Calculations on the reaction H2* → 2 H* on Si/Ti-terminated C54-TiSi2(131) (axes a < b < c) with r²SCAN+rVV10//rev-vdW-DF2 (remark: the same calculation in rev-vdW-DF2 missed its lab check) yield an activation barrier from the adsorbed reactant of 0.42 eV and an energy of the transition state relative to the gas-phase reactant of -0.01 eV.